[rev-vdW-DF2] CHCCCHCO on Ir(100): net Bader charge of the adsorbate = -0.64 e, work function shift on adsorption at 1 adsorbate per 1.19 nm² = -0.32 eV, harmonic ν_max of the adsorbate = 3022 1/cm
[r2SCAN+rVV10] CH4 on Ge(110) terminated by one H atom per surface Ge atom, adsorbed without dissociation, 0.74/nm²: net Bader charge of the adsorbate = -0.01 e, VL shift upon adsorption = -0.02 eV
[rev-vdW-DF2] Cu(CF2C(O)CHC(CF3)O) adsorbed on Al/Cu-terminated η2-CuAl(001) (axes b < c < a): net Bader charge of the adsorbate = -2.20 e, work function shift on adsorption at 1 adsorbate per 1.48 nm² = 0.46 eV, harmonic ν_max of the adsorbate = 3115 1/cm
[rev-vdW-DF2] CH3C(O)CHC(CH2)O adsorbed on Si-terminated IrSi(011) (axes b < a < c) precovered with 2.5 OH per nm², 1.57 nm² cell: net Bader charge of the adsorbate = -2.14 e, adsorption-induced work function change = -0.09 eV, harmonic ν_max of the adsorbate = 3053 1/cm
[rev-vdW-DF2] CH3N(CH3)CH2C(CH3)O adsorbed on Ni-terminated δ-Ni2Si(100) (axes b < a < c) precovered with 15.3 Si per nm², supercell area of 1.05 nm² (remark: the surface itself rearranges): net Bader charge of the adsorbate = -1.41 e, adsorption-induced work function change = -0.95 eV, harmonic ν_max of the adsorbate = 3052 1/cm
[rev-vdW-DF2] CH3CH2O adsorbed on Ru(0001) precovered with 1.3 dmpd per nm², 1.59 nm² cell, dmpd: 2,4-dimethylpentadienyl: net Bader charge of the adsorbate = -0.51 e, adsorption-induced work function change = -0.24 eV, harmonic ν_max of the adsorbate = 3001 1/cm
[r2SCAN+rVV10] acetic acid adsorbed on β-Si3N4(0001) with 6.0 Cl and 6.0 NH per nm², adsorbed without dissociation, 0.67/nm²: net Bader charge of the adsorbate = -0.01 e, VL shift upon adsorption = -0.21 eV
[rev-vdW-DF2] Rh(cyclo[C(CHCH3)CHCHCHCH])(cod) adsorbed on Rh(211), cod: 1,5-cyclooctadiene (remark: a bond is so stretched that an adsorbate may be little more than its pieces; an adsorbate's ring lies on the surface, and has nearly left its metal; some starts fell apart, so it may be short-lived): net Bader charge of the adsorbate = -0.37 e, work function shift on adsorption at 1 adsorbate per 1.78 nm² = -1.06 eV, harmonic ν_max of the adsorbate = 3107 1/cm
[rev-vdW-DF2] CH3CH2I adsorbed on Mo(110) precovered with 1.7 PhEt per nm², 1.75 nm² cell, PhEt: ethylbenzene (remark: the search may have missed a lower arrangement of the layer): net Bader charge of the adsorbate = -0.20 e, adsorption-induced work function change = -0.13 eV, harmonic ν_max of the adsorbate = 3031 1/cm
[rev-vdW-DF2] atomic H adsorbed on Al-terminated θ-CuAl2(001) precovered with 2.2 hfac per nm², 1.83 nm² cell, hfac: hexafluoroacetylacetonate (remark: the layer rearranges into a lower form than its reference; the search may have missed a lower arrangement of the layer): net Bader charge of the adsorbate = -0.81 e, adsorption-induced work function change = 0.02 eV, harmonic ν_max of the adsorbate = 1505 1/cm
[rev-vdW-DF2] N(CH3)2 on Al/Rh-terminated RhAl(110) at an initial Al adatom coverage of 11.9 × 10¹⁴ cm⁻², supercell area of 1.01 nm²: net Bader charge of the adsorbate = -0.91 e, adsorption-induced work function change = -0.48 eV, harmonic ν_max of the adsorbate = 3011 1/cm
[rev-vdW-DF2] C2H5 adsorbed on Si-terminated NiSi2(111) precovered with 15.6 Si per nm², 1.15 nm² cell (remark: the surface itself rearranges; the layer rearranges into a lower form than its reference): net Bader charge of the adsorbate = -0.61 e, adsorption-induced work function change = -0.52 eV, harmonic ν_max of the adsorbate = 2999 1/cm